Simulation summary

Calculations on a Sb atom occupying a Si lattice site in monoclinic Zr3Pd4Ge2Si2 (C2/m) (1 of 6 replaced) with r2SCAN+SOC yield a density of states within about 0.4 eV of the Fermi level of 0.350 states/eV per atom.
With LDA+SOC, we obtain for orthorhombic FeCuSb2Te2 (Pmc21) (remark: not the ground state) a density of states within about 0.4 eV of the Fermi level of 0.742 states/eV per atom, a largest spin moment on one atom of 2.158 μB and a largest orbital moment on one atom, in size of 0.162 μB.
Calculations on a neutral interstitial Xe atom in hexagonal Y8Te (P-62m) (27-atom host supercell) with r2SCAN+D3(BJ)-ATM+SOC yield a density of states within about 0.4 eV of the Fermi level of 1.059 states/eV per atom.
Calculations on orthorhombic Zr2IrPtGaAl (Amm2) with SOGGA yield a density of states within about 0.4 eV of the Fermi level of 0.705 states/eV per atom.
With HSE06+D3(BJ), we obtain for a neutral vacant Bi site in rhombohedral BiGaSnTe (R3m) (28-atom host supercell) a density of states within about 0.4 eV of the Fermi level of 0.146 states/eV per atom.
Calculations on a neutral Se vacancy in Mo3VS6Se2 (P-6m2) (36-atom cell) with rVV10 yield a density of states within about 0.4 eV of the Fermi level of 0.178 states/eV per atom, a net spin moment of the cell of 0.000 μB and a largest spin moment on one atom of 0.000 μB.
With r2SCAN, we obtain for a Cu atom occupying a Ni lattice site in tetragonal IrNi2 (I4/mmm) (1 of 18 replaced) a density of states within about 0.4 eV of the Fermi level of 1.511 states/eV per atom.
With r2SCAN, we obtain for orthorhombic La2Ag3Cu (Pmm2) a density of states within about 0.4 eV of the Fermi level of 0.706 states/eV per atom.